Formula	Space group	Functional	Result
orthorhombic Pb2ZrSnO6	Pmm2, #25	HISS	calculated band-gap energy 4.45 eV
Ga4SeTe5	Imm2	PBEsol	V/N 25.1 Å3/atom